Task: estimate the r2SCAN+rVV10 with HSE06 band edges result for the CaB₂O₄(001) [Pbcn]/Pb₂ZrTiO₆(110) [I4mm] [perovskite (100)] heterojunction.
Answer: valence offset (film less substrate) -1.26 eV

Task: estimate the r2SCAN meta-GGA result for a CaMg₅Zn₂(010) slab (space group Immm, #71).
Answer: surface energy 0.79 J/m2

Q: What does r2SCAN+rVV10 give for CdAs₂(100) [I4₁22] with a Pt(111) [Fm-3m] overlayer, coincidence cell 2?
A: The shortest distance across is 2.35 Å and the interface dipole is 2.10 eV.

Task: estimate the r2SCAN+rVV10 with HSE06 band edges result for Re(0001) [P6₃/mmc]/ScBO₃(10-11) [R-3c] (remark: this method failed a lab check: a barrier's change between two metals on one substrate).
Answer: electron barrier 2.40 eV and hole barrier 3.91 eV

Q: What does r2SCAN+rVV10 with HSE06 band edges give for the BAs(110) [F-43m]/ZnS(110) [F-43m] heterojunction?
A: The valence offset (film less substrate) is 1.88 eV and the conduction offset (film less substrate) is 0.233 eV.

Task: estimate the r2SCAN+rVV10 result for a film of Pb(001) on baddeleyite-type ZrO₂(−111).
Answer: spacing 2.33 Å

Task: estimate the r2SCAN+rVV10 result for PrSF(001) [P4/nmm] with a Rh₂S₃(100) [Pbcn] overlayer.
Answer: work of separation 0.635 J/m², shortest distance across 2.53 Å and interface dipole 0.299 eV

Task: estimate the r2SCAN+rVV10 result for Pna21 CdP2(010) on R-3c Al2O3(01-12), fit 2.
Answer: work of separation 0.591 J/m², shortest distance across 2.39 Å and interface dipole -0.0877 eV

Task: estimate the r2SCAN+rVV10 with HSE06 band edges result for the Lu₂O₃(110) [Ia-3]/BeSe(110) [F-43m] heterojunction.
Answer: valence offset (film less substrate) -2.63 eV and conduction offset (film less substrate) -0.253 eV

Q: What does r2SCAN+rVV10 give for ZnGa₂Te₄(001) [I-4] with a PbZrO₃(001) [Pbam] overlayer, coincidence cell 2?
A: The work of separation is 1.00 J/m², the shortest distance across is 1.79 Å and the interface dipole is -0.865 eV.

Q: What does r2SCAN+rVV10 give for Pmmn Cu3Sn(100) on Pnnm FeP2(010) (remark: this method failed a lab check: work of separation)?
A: The work of separation is 2.27 J/m².

Q: What does r2SCAN+rVV10 give for a film of Rh(111) on SrO(001)?
A: The spacing is 2.50 Å.

Q: What does r2SCAN+rVV10 with HSE06 band edges give for the MgSe₂(110) [Pa-3]/GaN(110) [F-43m] heterojunction, coincidence cell 2?
A: The valence offset (film less substrate) is 1.12 eV and the conduction offset (film less substrate) is 0.785 eV.

Task: estimate the r2SCAN+rVV10 result for SrCaSi(100) [Pnma] with an Au(111) [Fm-3m] overlayer.
Answer: shortest distance across 2.31 Å and interface dipole 2.96 eV

Q: What does r2SCAN+rVV10 give for Nd₂O₂Te(103) [I4/mmm] with a HfC(100) [Fm-3m] overlayer (remark: this method failed a lab check: work of separation)?
A: The work of separation is 1.15 J/m².

Task: estimate the HSE06 hybrid DFT result for δ′-strontium metasilicate.
Answer: calculated band gap 6.51 eV